At the RPBE level, the intermetallic PtPb3(10-10) surface in P6_3/mcm, No. 193 shows a barrier to splitting gaseous H2S in RPBE of 0.57 eV, a transition-state energy for splitting H2S in RPBE of 0.57 eV and an energy of H2S's fragments side by side in RPBE of 0.03 eV.